According to one-shot HSE06 on r2SCAN+rVV10 orbitals and geometries, a slab model of the orthorhombic Pca21 HfO2 (010) surface (free-standing, 6 cation layers) (polar axis c, at -1.5% biaxial strain, bare) (remark: not checked against measurements; the k-mesh can miss a band edge) has an electron affinity measured from the bulk EC to the mean of the two surface vacuum levels of 2.50 eV. According to r2SCAN+rVV10, a slab model of the orthorhombic Pca21 Hf0.5Zr0.5O2 (111) surface (free-standing, 5 cation layers) (polar axis c, Hf and Zr in alternate planes, with 1 × (Cl⁻ added on the positive face and H⁺ added on the negative face) per 45 Å² cell) (remark: not checked against measurements) has a surface energy γ (mean of both faces, relative to the crystal and free HCl at 0 K) of 1.16 J m-2, a formation energy relative to monoclinic P21/c bulk and gas-phase HCl at 0 K of 368.4 meV per cation, a parent bulk phase energy with the monoclinic (P21/c) bulk set to zero of 38.7 meV per cation and a reaction energy relative to the bare film per pair of charges added to the surfaces, with uptake of HCl (negative if favorable) of -2.825 eV. At the RPBE//PBE0-D3(BJ) level, the gas-phase reaction AlH2(iPr-amd) → AlH2(CH3) + CH3CH(CH3)NC(CH3)NCHCH3 (iPr-amd: N,N'-diisopropylacetamidinate) (remark: the same calculation in ωB97M-V missed its lab check) shows a reaction enthalpy ΔrH at T = 298 K of 204.4 kJ/mol. At the RPBE//r2SCAN+rVV10 level, MoO2Cl2 adsorbed on bare Ru(10-10) slab (0.92 nm² cell) (remark: not checked against measurements; its electronic state is in doubt; r2SCAN+rVV10's magnetism here may be an artefact) shows an E_ads of the molecule (negative = bound) of -2.33 eV. According to r2SCAN+rVV10//rev-vdW-DF2, the reaction H2* + F* → HF* + H* on Al-terminated RuAl(100) (remark: the same calculation in rev-vdW-DF2 missed its lab check; the top lies below the separated reactants or products) has an energy barrier measured from the isolated adsorbed reactants of 1.47 eV. At the DFT-HSE06 level, Sn-substitutional Zn in freestanding ML 1T-SnS2 (remark: a lower bound, as the guest's own compounds aren't counted; not checked against measurements) shows a zero-charge defect formation energy, tin-rich growth conditions, bulk hcp Zn as reference phase of 1.41 eV and a zero-charge defect formation energy, sulfur-rich growth conditions, bulk hcp Zn as reference phase of 0.05 eV. According to r2SCAN+rVV10, the reaction N-H* + HfCl4 → N-HfCl3* + HCl at a full inhibitor layer of 1,2-ethanedithiol (bound by ethanedithiol + NH2* → C2H5S2* + NH3; 3.4 per nm²), less one molecule per cell, on NH2/NH-terminated amorphous Si3N4 (4.3 NH2/nm², 4.3 NH/nm²) (1.16 nm² cell) (remark: not checked against measurements; its edge-sharing tetrahedra may be unusually reactive; one patch of a glass that a learned potential made; other bonds change too; the reference layer relaxed to a lower form; the slab has a lower form) has a reaction energy before product desorption, relative to the separated reactants of 0.13 eV and a ΔEr for non-interacting reactants going to non-interacting products of 0.31 eV. According to DFT-HSE06, a near-interface hydrogen interstitial in a-Al2O3/bixbyite-In2O3(001) (7.3 Å into the bixbyite In2O3 from interface 1, bonded to 1 O at charge +1, bonded to 2 In at charge -1, Fermi level at the VBM of bixbyite In2O3, against H2 molecules) (remark: one site in one model; not checked against measurements) has an E_f (q = 0) of 2.61 eV and an E_f (q = -1) of 4.87 eV. At the CCSD(T)//PBE0-D3(BJ) level, the gas-phase reaction TaI5 + H2O → TaI4(OH) + HI (remark: not checked against measurements; the barrier from the reactants' complex may be much higher) shows a one-step enthalpic barrier at 298 K, measured from the isolated reactants of 18.7 kJ/mol. According to DFT-PBEsol, aluminum-doped TiO2 anatase (2 Al in place of titanium and 1 vacant oxygen site in 8 formula units) (lowest arrangement found, (101) film at -2% biaxial strain, space group P-1) (remark: not checked against measurements; the anatase cell is partly reconstructed; functionals give different space groups; for one orientation of the dopants) has a ΔE_strain relative to the unstrained structure of 7.8 meV per formula unit and a mean in-plane stress σ∥ (tension positive) of 0.1 GPa. At the HSE06 on r2SCAN geometries level, an O atom (bonded to 2 Ga; to 2 Ga and 1 Zn without the defect; 1.47 Å from the defect) at interstitial H (charge -1; as a hydroxyl; nearest metals Zn at 2.2 Å, Ga at 2.5 Å, Ga at 2.7 Å, In at 2.8 Å and Ga at 3.0 Å) in In-Ga-Zn oxide (amorphous, 1:3:2 metal atomic ratio) (remark: such values missed their lab check; a learned potential made the glass; it may ionize in a larger cell; metals trap two of the electrons, and in HSE06 such forms are almost never as stable as charge +1; includes a lasting rearrangement of the glass; the sign means little, as η is near 1) shows a ¹⁷O quadrupolar coupling constant C_Q of -4.96 MHz. At the r2SCAN with HSE06 band edges level, the hydrogen interstitial in ZrO2 (zirconia) (P4_2/nmc, tetragonal) shows a highest stable charge state of 1 e and a lowest stable charge state of -1 e. At the r2SCAN on r2SCAN+rVV10 geometries level, a C atom (in C3H9Si; bonded to 3 H and Si; one of 3 alike) of the adsorbed product of the step N-H* + SiMe3(NMe2) → N-SiMe3* + HNMe2 on α-cristobalite SiO2(101) with a surface NH2 density of 4.9 nm⁻² (coverage 0.61 per nm²) (remark: one of several forms of this termination; the surface is metastable, as it has a lower form; the product may have lower forms) shows a ground-state QTAIM charge of C of -0.67 e, a QTAIM charge of C in the presence of the core hole, including the hole's charge of -1.38 e, a core-hole-induced increase in the adsorbate's Bader electron count (overestimates CT) of 0.08 and a max–min spread in initial-state C 1s chemical shifts among like atoms of 0.24 eV. According to ωB97M-V//ωB97X-D3(BJ), the gas-phase dissociative ionization e⁻ + MoCl4(NEtMe) → MoCl4 + NEtMe⁺ (rearranged) + 2 e⁻ (remark: not checked against measurements) has a thermochemical threshold at 0 K of 6.90 eV. At the r2SCAN+rVV10 on rescaled PBEsol geometries level, the open step along [11-2] on the N-ended (111) surface of TiN (Fm-3m) (unreconstructed, one layer high, from the vicinal (153) surface with terraces 4.5 Å wide, second lowest-energy edge termination in PBEsol at midway chemical potentials, whose least coordinated atom is N with 2 neighbours, stoichiometric) (remark: this method missed its lab check; a single point with large forces left, so relaxing it would change the energy; may include a rearrangement that the flat terrace's cell can't make; the unreconstructed terrace may be unstable against steps) shows a formation energy per step-edge period of 1060 meV and a step energy per unit length of 204.5 meV/Å. According to optB88-vdW//rev-vdW-DF2, the surface dissociation step CH3O* + * → CH3* + O* on Al/Ir-terminated IrAl(110) (remark: not checked against measurements) has a ΔE of reaction with adsorbates at infinite separation of -0.31 eV.